DFT results

Crystal  Space group  System  Theory  Remark  Drude plasma energy (along c) [eV]
Sr$_{2}$AuAl  No. 160  on the lattice of Sr2PdAl  GGA-PBEsol  doubtful  2.792
Hf$_{2}$AlC  No. 166  -  GGA-PBEsol  doubtful  2.236